Computed values

[LAK on r2SCAN geometries] amorphous In-Ga-Zn oxide (In:Ga:Zn = 1:2:1), O atom (bonded to 1 In, 1 Ga and 1 Zn; 2.78 Å from the defect) at interstitial H (charge -1; as H on metal; nearest metals Ga at 1.6 Å, Zn at 2.6 Å, Ga at 2.8 Å, Zn at 2.9 Å and In at 3.0 Å) (remark: such values missed their lab check; a learned potential made the glass; usually not the lowest form at this charge; includes a lasting rearrangement of the glass): electric quadrupole coupling constant C_Q of the O-17 nucleus = 4.64 MHz
[HSE06 on r2SCAN geometries] non-crystalline In–Ga–Zn oxide with [In]:[Ga]:[Zn] = 2:3:1, O atom (bonded to 2 In, 1 Ga and 1 Zn; 2.88 Å from the defect) at an O vacancy holding one H (charge -1; as H on metal; the missing O was bonded to 1 In and 2 Ga; nearest metals In at 1.8 Å, Ga at 1.8 Å, Ga at 2.4 Å, Zn at 2.8 Å and In at 2.9 Å) (remark: such values missed their lab check; a learned potential made the glass; metals trap two of the electrons, and in HSE06 such forms are almost never as stable as charge +1): electric quadrupole coupling constant C_Q of the O-17 nucleus = -1.71 MHz
[DFT-r2SCAN] amorphous gallium zinc oxide with an atomic Ga:Zn ratio of 1:1, O atom (bonded to 1 Ga and 2 Zn; 3.44 Å from the defect) at an O vacancy holding two H (charge +2; as one H on metal and a hydroxyl; the missing O was bonded to 2 Ga and 1 Zn; nearest metals Zn at 1.7 Å, Ga at 1.8 Å, Ga at 3.0 Å, Ga at 3.1 Å and Ga at 3.6 Å) (remark: such values missed their lab check; a learned potential made the glass; includes a lasting rearrangement of the glass): electric quadrupole coupling constant C_Q of the O-17 nucleus = 4.12 MHz, quadrupolar asymmetry = 0.75
[HSE06 on r2SCAN geometries] amorphous In-Ga-Zn oxide (In:Ga:Zn = 3:2:1), O atom (bonded to 3 In and 1 Zn; 3.98 Å from the defect) at interstitial H (charge -1; as H on metal; nearest metals In at 1.9 Å, In at 2.2 Å, In at 2.7 Å, In at 2.8 Å and Ga at 2.9 Å) (remark: such values missed their lab check; a learned potential made the glass; usually not the lowest form at this charge): electric quadrupole coupling constant C_Q of the O-17 nucleus = 2.16 MHz
[DFT-r2SCAN] amorphous indium zinc oxide with an atomic In:Zn ratio of 2:1, O atom (bonded to 2 In and 2 Zn; 3.13 Å from the defect) at an O vacancy holding one H (charge +1; as H on metal; the missing O was bonded to 3 In; nearest metals In at 1.7 Å, In at 2.0 Å, In at 3.3 Å, Zn at 3.5 Å and In at 3.6 Å) (remark: such values missed their lab check; a learned potential made the glass; includes a lasting rearrangement of the glass): electric quadrupole coupling constant C_Q of the O-17 nucleus = -2.35 MHz, quadrupolar asymmetry = 0.23
[r2SCAN with semicore states] amorphous gallium zinc oxide with an atomic Ga:Zn ratio of 2:1, O atom (bonded to 2 Ga and 1 Zn at 1.82 to 1.93 Å), melt-quench model no. 5, without defects (remark: such values missed their lab check; a learned potential made the glass): electric quadrupole coupling constant C_Q of the O-17 nucleus = 5.23 MHz
[LAK on r2SCAN geometries] amorphous indium zinc oxide with an atomic In:Zn ratio of 1:5, O atom (bonded to 1 In and 3 Zn at 1.96 to 2.24 Å), melt-quench model no. 6, without defects (remark: such values missed their lab check; a learned potential made the glass): electric quadrupole coupling constant C_Q of the O-17 nucleus = 3.32 MHz
[LAK on r2SCAN geometries] amorphous In-Ga-Zn oxide (In:Ga:Zn = 3:1:1), O atom (bonded to 2 In and 1 Ga; 2.99 Å from the defect) at an O vacancy holding one H (charge -1; as H on metal; the missing O was bonded to 3 In and 1 Zn; nearest metals In at 2.0 Å, Zn at 2.2 Å, In at 2.3 Å, In at 2.3 Å and Ga at 3.0 Å) (remark: such values missed their lab check; a learned potential made the glass; it may ionize in a larger cell; metals trap two of the electrons, and in HSE06 such forms are almost never as stable as charge +1; includes a lasting rearrangement of the glass): electric quadrupole coupling constant C_Q of the O-17 nucleus = 5.02 MHz